Compound; Space group; Functional; Mass density [g/cm^3]; Average distance from each atom to its closest neighbor [angstrom]; Unit cell dimension a [angstrom]; Lattice constant c [angstrom]; Average distance d_avg from Ir to the 6 nearest atoms [angstrom]; Average distance d_avg from Co to the 6 nearest atoms [angstrom]
BaCoIrO₆; #149; r2SCAN meta-GGA; 6.388; 1.952; 5.082; 5.630; 1.909; 1.854